{"formula": "layered LiMoO2", "sg": "R-3m, rhombohedral", "case": "under 6 GPa", "xc": "DFT-LDA", "lowest zone-center optical phonon frequency (negative if imaginary) [cm^-1]": 315.3}